DFT results

DFT-r2SCAN gives N$_\text{O}$–Si$_\text{La}$ in hexagonal lanthana in No. 164 (charge -2, at a 6-fold site of O, C1 but nearly Cs symmetry, local vibrational mode: the 3rd highest of 3, mainly a stretch of O-Si) (remark: its lab check passed, but had no case like this) a harmonic vibrational frequency shift on substituting ³⁰Si for the defect's ²⁸Si of -6.1 cm-1 and a harmonic isotopic shift on replacing ¹⁶O with ¹⁸O at a site 1.76 Å from the defect's Si of -15.4 cm-1.
DD-RSH-CAM predicts that Pd on Mo's site in 2H-MoSe2 in P63/mmc has a closest palladium–selenium distance, charge state +1 of 2.45 Å, a distance of the Pd atom from the lattice site, charge +1 of 0.41 Å, a closest palladium–selenium distance, charge state 0 of 2.41 Å, a distance of the Pd atom from the lattice site, charge 0 of 0.58 Å, a closest palladium–selenium distance, charge state -1 of 2.41 Å and a distance of the Pd atom from the lattice site, charge -1 of 0.62 Å.
DFT-r2SCAN gives an additional C atom in a-Mo$_2$C (in one cell, at the highest saddle of the easiest endless path, with nearby atoms C 1.41, Mo 2.05, Mo 2.07, Mo 2.08, Mo 2.60 Å away) (remark: a learned potential made the glass) an atoms-in-molecules (AIM) net charge on the C atom of -0.61 e, an approx. partial volume V_C of 5.9 Å³ and a maximum host-atom displacement d$_{max}$ (found for carbon) of 0.60 Å.
harmonic transition-state theory on r2SCAN+rVV10//rev-vdW-DF2 gives loss of SiH$_3$ from adsorbed Si$_3$H$_8$, giving SiH$_3$SiH$_2$* and SiH$_3$*, on Si-terminated CoSi$_2$(111) already carrying 6.3 CH$_2$CHCH$_2$ per nm² (1.12 nm² cell) (remark: the same calculation in rev-vdW-DF2 missed its lab check on clean surfaces' barriers; the surface itself rearranges; the search may have missed a lower arrangement of the layer; no saddle, and the path may rise further) a 200 °C forward rate constant, log10(k/s⁻¹) of -16.3, a 300 °C forward rate constant, log10(k/s⁻¹) of -10.9, a 400 °C forward rate constant, log10(k/s⁻¹) of -7.2 and a log₁₀ of the reaction probability per gas-surface collision at 300 °C, without blocking by the layer of -23.6.
transition-state theory with Eckart tunneling on ωB97M-V//ωB97X-D3(BJ) predicts that the reaction of Ga(C$_2$H$_5$)$_2$Cl with HCl to form Ga(C$_2$H$_5$)Cl$_2$ and C$_2$H$_6$ in the gas phase (remark: this method missed its lab check on rates) has a log10 of the per-collision reaction probability at 100 °C in the high-pressure limit of -9.0, a log10 of the per-collision reaction probability at 200 °C in the high-pressure limit of -8.0, a log10 of the per-collision reaction probability at 300 °C in the high-pressure limit of -7.3 and a log10 of the per-collision reaction probability at 400 °C in the high-pressure limit of -6.8.
DFT-r2SCAN gives centrosymmetric orthorhombic (Pbcn) HfO$_2$ with La dopants on 6.25% and Nb dopants on 6.25% of the metal sites (clamped to the polar phase's (001) plane at -2% biaxial strain, in its own lowest orientation, one quasi-random Hf28La2Nb2O64 cell) (remark: not checked against measurements) a shortest pseudocubic lattice parameter of 4.969 Å, a middle pseudocubic lattice parameter of 5.171 Å and a largest pseudocubic lattice parameter of 5.747 Å.
optB86b-vdW on r2SCAN geometries predicts that Ni diffusion by exchange with a vacancy in TiRu in No. 221 (on Ti's site, paired with a vacancy of Ti) (remark: not checked against measurements; an upper bound; activation energies built on it missed their lab check) has a barrier to long-range 3D migration of 2.58 eV and an energy of the highest solute–vacancy exchange transition state above the lowest-energy solute–vacancy pair of 2.17 eV.
DFT-r2SCAN predicts that cleavage on the (10-10) plane of AlTi$_2$C in No. 194 (MAX-phase structure, a corrugated cut whose sides interlock by 0.88 Å, with Al outermost on both sides) (remark: r2SCAN probably overstates the clean faces' magnetism; this cut was chosen for its relaxed work, and a flat one may break fewer bonds) has a decohesion stress at 0.15 Å opening without atomic relaxation of 16.8 GPa, a decohesion stress at 0.3 Å opening without atomic relaxation of 26.2 GPa, a decohesion stress at 0.45 Å opening without atomic relaxation of 30.3 GPa, a decohesion stress at 0.56 Å opening without atomic relaxation of 31.1 GPa, a decohesion stress at 0.6 Å opening without atomic relaxation of 30.9 GPa and a decohesion stress at 0.8 Å opening without atomic relaxation of 28.6 GPa.
DFT-r2SCAN predicts that the point defect Ta$_\text{Si}$ in niobium disilicide in No. 180 (rich limits set by the pure elements or spontaneous vacancies, ignoring other compounds) (remark: not checked against measurements) has a dissolution energy of Ta from bulk Ta (Nb-rich) of 1.18 eV and a dissolution energy of Ta from bulk Ta (Si-rich) of 1.98 eV.
r2SCAN+rVV10 + transition-state theory with a kT/h prefactor predicts that oxygen vacancy (V_O) in the vicinity of the SiO$_2$/Si(110) interface (0.1 Å into the Si from interface 1, total charge 0, reaction: Si-Si + H2 → Si-H + H-Si) (remark: one path at one site in one model; not checked against measurements) has a common logarithm of the forward rate coefficient in s⁻¹, with zero-point correction, at 125 °C of -15.3, a common logarithm of the forward rate coefficient in s⁻¹, with zero-point correction, at 400 °C of -3.6, a decadic logarithm of the ZPVE-corrected rate constant of the reverse reaction in s⁻¹ at 125 °C of -16.4 and a decadic logarithm of the ZPVE-corrected rate constant of the reverse reaction in s⁻¹ at 400 °C of -4.2.
PBEsol on HSE06 geometries gives an O vacancy with added 2 H (charge +2; 3.0 Å into the amorphous Al2O3 from the interface; nearest its centre are H at 1.4 Å, O at 1.9 Å and Al at 2.0 Å) in a stack of a-Al$_2$O$_3$/a-SiO$_2$ stack (remark: atoms' shifts narrowly missed their lab check; one small model of the interface) a defect-induced initial-state O 1s core-level shift for one atom 1.9 Å from the defect center of 1.41 eV, a defect-induced initial-state Al 2p core-level shift for one atom 2.0 Å from the defect center of 1.53 eV, a defect-induced initial-state O 1s core-level shift for one atom 2.0 Å from the defect center of 2.04 eV, a defect-induced initial-state Al 2p core-level shift for one atom 2.2 Å from the defect center of 2.11 eV, a defect-induced initial-state O 1s core-level shift for one atom 2.3 Å from the defect center of 3.88 eV and a defect-induced initial-state Al 2p core-level shift for one atom 2.6 Å from the defect center of 1.46 eV.
RPBE//r2SCAN+rVV10 predicts that the reaction HF(g) → F(surface) + 1/2 H2(g) on initially bare Ir(100), after adsorbing 27.2 F per nm² (1.18 nm² cell) (remark: r2SCAN+rVV10 missed its lab check; a rebuilt layer, which a real surface needn't reach) has a mean reaction energy between zero coverage and this coverage of 0.95 eV.